Calculated properties

compound  symmetry  system  functional  remark  result
tetragonal (P42/nmc) phase of HfO<sub>2</sub> doped with Mg on 3.12% of cation sites, with 1.56% of the O sites vacant for charge compensation  -  clamped to the polar phase's (111) plane at +1% biaxial strain, in its own lowest orientation, one quasi-random Hf31MgO63 cell  DFT (LDA)  the same calculation in r2SCAN+rVV10 missed its lab check; the tetragonal cell is distorted, and is tetragonal only on average  total energy relative to the ferroelectric orthorhombic (Pca2_1) film 39.7 meV per formula unit
Y3Ge4  Cmcm  r2SCAN structure, axes a < b < c  HSE06 + Boltzmann transport with a constant mean free path  not checked against measurements  transverse orbital magnetoresistance ratio averaged over three axes for field times mean free path of 100 T nm 1.6 %; transverse orbital magnetoresistance ratio averaged over three axes for field times mean free path of 1000 T nm 39 %; longitudinal Lorentz-force magnetoresistance Δρ/ρ<sub>0</sub> (three-axis mean, B × mean free path = 100 T nm) 0.67 %; longitudinal Lorentz-force magnetoresistance Δρ/ρ<sub>0</sub> (three-axis mean, B × mean free path = 1000 T nm) 8.7 %
tetragonal Ru<sub>2</sub>Al<sub>3</sub>  I4/mmm, tetragonal  C in an interstitial position  LAK + defect scattering theory  not checked against measurements; may not be converged with the cell's size  Δρ<sub>0</sub>,avg/c in the dilute limit 44.4 μΩ cm per at.%
SnBr<sub>4</sub> adsorbed on the hydroxylated α-Al<sub>2</sub>O<sub>3</sub> (0001) surface (15.3 bridging OH nm⁻²)  -  coverage 0.73 per nm², intact  r2SCAN+rVV10  a bond of the surface opens  net QTAIM charge of the adsorbate -0.09 e; E<sub>vac</sub>(after adsorption) − E<sub>vac</sub>(before adsorption) 1.20 eV
Mo(C<sub>6</sub>H<sub>6</sub>)<sub>2</sub>(ads) on clean Ru(0001)  -  coverage 0.99 per nm², reacted: split into MoC12H10 (on Ru) and 2 × H (on Ru), 2 Mo-C and 2 C-H bonds opened  rev-vdW-DF2  the same calculation in r2SCAN+rVV10 missed its lab check; other products may be lower  reactive adsorption energy from the gas (negative if exothermic) -3.47 eV
amorphous InGaZnO4  -  In atom (bonded to 6 O; 3.92 Å from the defect) at an O vacancy holding one H (charge +1; as H on metal; the missing O was bonded to 1 In and 2 Ga; nearest metals Ga at 1.9 Å, Ga at 2.1 Å, In at 2.3 Å, Zn at 2.8 Å and Zn at 3.1 Å)  DFT (r2SCAN)  such values missed their lab check, which had only other elements; a learned potential made the glass; includes a lasting rearrangement of the glass; the sign means little, as η is near 1  nuclear quadrupole interaction constant C_Q(¹¹⁵In) -125 MHz; η<sub>Q</sub> 0.91
clean silicon (001) 2×1 surface with one carbon atom just beneath the site  -  reaction SiH3CH3(g) → SiH2CH3* + H* (dissociative adsorption) at the two atoms of one dimer (bare Si and bare Si), 2.36 nm² cell  transition-state theory on HSE06-D3(BJ)//r2SCAN+rVV10  r2SCAN+rVV10 missed its lab check on barriers  log10 of the number of barrier crossings per second per free site from the gas at 1 Torr, 400 °C 4.5; log10 of the number of barrier crossings per second per free site from the gas at 1 Torr, 600 °C 3.9; log10 of the number of barrier crossings per second per free site from the gas at 1 Torr, 800 °C 3.6; log10 of the number of barrier crossings per second per free site from the gas at 1 Torr, 1000 °C 3.4; log10 of the rate constant in s⁻¹ from the adsorbed state at 400 °C 9.5; log10 of the rate constant in s⁻¹ from the adsorbed state at 600 °C 10.0
Si(110) with a single hydrogen atom chemisorbed on each first-layer silicon atom  -  etch step (*Si)(*SiH)2SiF + HCl(g) → (*Si)(*SiH)SiClF + *SiH2 (HCl breaking the Si-Si chain bond), 1.25 nm² cell  rev-vdW-DF2//r2SCAN+rVV10  not checked against measurements  binding energy of the reactant to the surface (negative if bound) -0.22 eV; reaction energy from separated reactants to product 0.12 eV
neutral Si atom interacting with a neutral Sc atom in vacuum  -  lowest electronic state found, positive if the Sc end is positive  scalar-relativistic r2SCAN  -  electric dipole moment at an internuclear distance of 0.45 Å 3.88 D; electric dipole moment at an internuclear distance of 0.5 Å 4.02 D; electric dipole moment at an internuclear distance of 0.6 Å 4.27 D; electric dipole moment at an internuclear distance of 0.7 Å 4.07 D; electric dipole moment at an internuclear distance of 0.8 Å 2.55 D; electric dipole moment at an internuclear distance of 0.9 Å 2.40 D
dissociative electron capture by gaseous TeO<sub>2</sub>Br<sub>2</sub> to give TeO<sub>2</sub>Br⁻ and atomic bromine  -  -  PBE0-D3(BJ)//ωB97X-D3(BJ)  not checked against measurements  thermochemical threshold at 0 K -2.58 eV
amorphous multicomponent oxide with In, Ga and Zn cations in a mole ratio of 4:1:1  -  In atom (neighbours O at 2.16, 2.18, 2.32, 2.33 and 2.38 Å; H at 1.75 Å; nearest metal In at 3.20 Å; 1.75 Å from the defect) at interstitial H (charge -1; as H on metal; nearest metals In at 1.7 Å, In at 2.1 Å, In at 3.1 Å, Ga at 3.2 Å and Ga at 3.4 Å)  LAK ΔSCF on r2SCAN geometries  not checked against measurements; a learned potential made the glass; usually not the lowest form at this charge; without the cell's charged background, about 0.2 eV higher per unit of positive charge  In 3d core-level shift (CLS) from the mean In binding energy in the pristine film 0.05 eV
amorphous HfSiO4  -  reaction Hf-O + H2O → Hf-OH + H-O of one molecule with one Hf-O bond, at one 2.1 Å bond picked for a low transition state, with the attacked Hf bonded to 5 O, and the leaving O to 3 Hf at angles of 97° and 108° to the bond  transition-state theory on r2SCAN+rVV10  not checked against measurements; a learned potential made the glass; the attacked bond doesn't fully break; no tunnelling or back reaction  log10 of the pre-exponential factor in s⁻¹ at 25 °C, including the zero-point contribution 14.9; log10 of the pre-exponential factor in s⁻¹ at 400 °C, including the zero-point contribution 13.8; log10 of the pre-exponential factor in s⁻¹ at 900 °C, including the zero-point contribution 13.4
Sn (single atom) / free-standing pristine 1L 1T-PtS<sub>2</sub>  -  where it lands, in a periodic sheet of 48 atoms  HSE06+rVV10 on r2SCAN+rVV10 geometries  the spin state depends on the k-mesh  ε<sub>HOMO</sub> relative to E<sub>vac</sub> on the atom's side -5.09 eV; LUMO energy referenced to vacuum at the atom-bearing face -4.24 eV
transition structure for the gas-phase insertion reaction between SiCl(CH<sub>3</sub>)<sub>3</sub> and SiCl<sub>2</sub> to give CH<sub>3</sub>SiCl(CH<sub>3</sub>)SiCl<sub>2</sub>CH<sub>3</sub>  -  singlet path  ωB97X-D3(BJ)  -  imaginary frequency ν‡ (absolute value) 344 cm⁻¹; overall charge on the first reactant's atoms by Hirshfeld (stockholder) partitioning 0.07 e
amorphous Ga-Zn mixed oxide with a molar Ga-to-Zn ratio of 5:1  -  O atom (bonded to 2 Ga and 1 Zn; 3.22 Å from the defect) at interstitial H (charge -1; as a hydroxyl; nearest metals Ga at 2.3 Å, Ga at 2.4 Å, Ga at 2.4 Å, Ga at 2.9 Å and Ga at 3.0 Å)  DFT (r2SCAN)  not checked against measurements; a learned potential made the glass; metals trap two of the electrons, and in HSE06 such forms are almost never as stable as charge +1; without the cell's charged background, about 0.2 eV higher per unit of positive charge; with the core hole its sign may differ  O 1s XPS binding energy shift (initial-state approximation) referenced to the mean of all O sites in the defect-free film -0.06 eV; initial-state oxygen 1s core-electron binding energy minus that of the same atom without the defect 0.08 eV
cleavage of the Si-N bond in Si(OH)<sub>3</sub>-NHSiH<sub>3</sub> (a Si3N4 model cluster) by aqueous F⁻  -  3 further explicit waters, etchant at 1 mol/L, associative path  r2SCAN-D4/SMD//B3LYP-D4  this method missed its lab check; in ωB97M-V/SMD it lies below a neighboring minimum, so is no barrier from that side  relative Gibbs energy of the third transition state (hydrogen transfer, 25 °C, separated reactants = 0) 45.7 kJ mol⁻¹
pristine (001) facet of anatase TiO<sub>2</sub>  -  etch step CHF3(g) → CF2 (near the surface, with no covalent bond to it) + F (on 1 Ti) + H (on 1 O) (CHF3 breaking its C-F bond), 1.28 nm² cell  rev-vdW-DF2//r2SCAN+rVV10  not checked against measurements  initial-state adsorption energy E<sub>ads</sub> (negative values indicate binding) -0.38 eV; reaction energy from the separated reactants to the product 0.07 eV
clean TiN (100) facet  -  reaction Ru(EtCp)2 → Ru(EtCp)* + EtCp* (Ru(EtCp)2 = bis(ethylcyclopentadienyl)ruthenium), 1.16 nm² cell, gas at 10 Pa  transition-state theory on optB88-vdW//r2SCAN+rVV10  r2SCAN+rVV10 missed its lab check on sticking probabilities; a structure isn't fully relaxed; its electronic state is in doubt; with estimated vibrations  log10 of the first-order rate constant for reaction of the adsorbed species, in s⁻¹, at 250 °C -5.3
C40 MoSi<sub>2</sub>  -  Fe in an interstitial position, in the growth that favours it most, with chemical potentials relative to the elements of -0.13 eV for Fe  r2SCAN with HSE06 band edges  an unsure finite-size correction; a lower state may be missing; not checked against measurements  charge-state -1 formation energy (E<sub>F</sub> at the VB maximum) 3.98 eV; charge-state -2 formation energy (E<sub>F</sub> at the VB maximum) 4.09 eV; formation energy with the Fermi level at midgap 3.55 eV
splitting of NH<sub>2</sub>NH* into co-products NH<sub>2</sub>* and NH* on the (111) face of iridium  -  -  harmonic transition-state theory on rev-vdW-DF2  this method missed its lab check on barriers  log10 k<sub>fwd</sub> (s⁻¹) at 200 °C 7.7; log10 k<sub>fwd</sub> (s⁻¹) at 300 °C 8.8; log10 k<sub>fwd</sub> (s⁻¹) at 400 °C 9.5; log10 of the backward rate constant in site⁻¹ s⁻¹ at 300 °C and unit coverages -1.3
hexagonal CdS  P6<sub>3</sub>mc, hexagonal  1/3[2-1-10](0001) slip, in the shuffle set  HSE06 on r2SCAN geometries  not checked against measurements  unstable stacking energy, atoms relaxed laterally as well as along the fault normal 555 mJ/m²
AlMe2(OiPr) adsorbed on bare monoclinic ZrO2(-111)  -  coverage 0.75 per nm², intact  rev-vdW-DF2//r2SCAN+rVV10  not checked against measurements; counts from the monomer, though the vapour can be largely dimers  adsorption energy E<sub>ads</sub> (negative = exothermic) -2.90 eV
[Hf(HPO<sub>4</sub>)(OH)<sub>4</sub>(H<sub>2</sub>O)]2- (solvent: water)  -  octahedral, singlet, ligand bound by 1 phosphoryl O, protonated at phosphoryl O; ligand, in any protonation state: phosphate  B3LYP-D4/C-PCM with no outer waters  -  bond length from Hf to the ligand's phosphoryl O 2.139 Å; smallest Hf–O bond length to a hydroxido ligand 2.036 Å; max. hafnium–hydroxide bond length r(Hf–OH) 2.125 Å; Hf–O(water) bond distance 2.353 Å
monoclinic P21/c Hf<sub>0.5</sub>Zr<sub>0.5</sub>O<sub>2</sub> co-doped with Y (3.12%) and Ta (3.12%) on the cation sublattice  -  stress-free, one quasi-random Hf15Zr15YTaO64 cell  DFT (r2SCAN)  not checked against measurements  E − E_Pca2_1 -52.1 meV per formula unit
zinc-blende GaP  F-43m, cubic  native P interstitial, charge 0, spin 1/2, about Cs symmetry, nucleus: P with 4 Ga at 2.33 to 2.37 Å, 4.66 Å from the atom with the most spin, mean of 2 alike  hybrid DFT (HSE06)  -  spin-up minus spin-down electron count in the atom's Voronoi cell 0.029 electrons; s-orbital spin population in the atom's PAW sphere 0.004 electrons; integrated p spin density inside the atomic PAW sphere 0.015 electrons
decomposition of chemisorbed or physisorbed CH<sub>3</sub>NCH<sub>2</sub> to surface-bound CH<sub>3</sub>NCH and H on Al/Ir-terminated IrAl(110)  -  -  optB88-vdW//rev-vdW-DF2  the same calculation in rev-vdW-DF2 missed its lab check; the saddle has no imaginary mode on a rigid slab  intrinsic activation energy of the surface step, from the adsorbed reactant 0.61 eV; TS energy vs. gas-phase reactant -1.00 eV
gas-phase dissociative ionization e⁻ + ZrF3(NMe2) → ZrF3 + NMe2⁺ + 2 e⁻  -  -  r2SCAN-D4//ωB97X-D3(BJ)  not checked against measurements; a ground state's spin is unsure; the ion is taken intact, though it has a lower isomer  thermochemical threshold at 0 K 12.29 eV
aqueous equilibrium [VF6]⁻ + F⁻ ⇌ [VF7]²⁻  -  -  ωB97M-V/C-PCM//B3LYP-D4 with no outer waters  the same calculation in ωB97M-V/SMD missed its lab check  log10 K<sub>assoc</sub> at T = 25 °C -8.9
reaction MoH<sub>2</sub>Cl<sub>3</sub>(g) → MoH<sub>2</sub>Cl<sub>2</sub>(g) + Cl(g)  -  -  CCSD(T)//ωB97X-D3(BJ)  not checked against measurements  bond dissociation energy (BDE) at 0 K 3.30 eV
amorphous multicomponent oxide with In, Ga and Zn cations in a mole ratio of 1:2:1  -  O atom (bonded to 2 Ga and 1 Zn at 1.86 to 1.96 Å), defect-free, quenched sample 3  DFT (r2SCAN)  such values missed their lab check; a learned potential made the glass  ¹⁷O quadrupole coupling constant (C_Q) 5.04 MHz; η<sub>Q</sub> 0.55
bare Mo(110)  -  surface Mo atom (bonded to 10 Mo, and to N of the adsorbate; 0.1 Å above the adsorbate-free surface's top heavy atom; one of 3 alike) beside the adsorbed product of the step NMe2* → NMe* + CH3* (earlier: NMe2 is adsorbed alone), coverage 0.89 per nm²  r2SCAN ΔSCF on r2SCAN+rVV10 geometries  its lab check passed, but had no case like this; the product may have lower forms  molybdenum 3d5/2 electron binding energy below the Fermi level after calibration against a single experimental peak 227.87 eV; Mo 3d5/2 binding energy shift relative to the substrate peak -0.02 eV; Mo 3d5/2 CLS in the initial-state approximation, relative to the substrate peak 0.09 eV; core-hole screening contribution to the Mo 3d5/2 BE shift relative to the substrate signal -0.11 eV
Ag substituting for Si at the (011) twin boundary in C54 TiSi2  -  one solute atom per 1.13 nm², with a the shortest axis and c the longest  DFT (r2SCAN)  not checked against measurements; the fracture surfaces are metastable  Rice-Wang strengthening energy per solute atom (positive = strengthening, negative = embrittling), solute in its most stable site on either fracture surface -1.77 eV; W<sub>sep</sub>(segregated) − W<sub>sep</sub>(clean), solute at the lowest-energy site on either fracture surface -0.25 J m-2; surface binding energy of the solute with respect to a substitutional site in bulk TiSi<sub>2</sub>, most stable site on either fracture surface, negative for binding -2.15 eV